First-principles data

Q: What does r2SCAN+rVV10 give for the etch step (*O)2Si(OH)2 + HF(g) + NH3(g) → (*O)2SiF(OH) + H2O(g) + NH3(g) (HF replacing OH, with NH3 as the proton's relay) on α-quartz SiO2(0001) with 9.7 geminal silanols per nm² (1.44 nm² cell) (remark: not checked against measurements; a proton is already shared or passed in the adsorbed state)?
A: The co-adsorption energy of both molecules before reaction (negative if bound) is -1.43 eV.